| compound | space group | method | result |
|---|---|---|---|
| HfSi5C6 | R3 | PET-OMAD-S (machine-learned potential) | lowest optical-branch frequency at the BZ center (negative for an imaginary mode) 132.1 cm⁻¹ |
| Li2GaAlO4 | C2/m | GGA-PBEsol | mean atomic volume 8 Å³ per atom |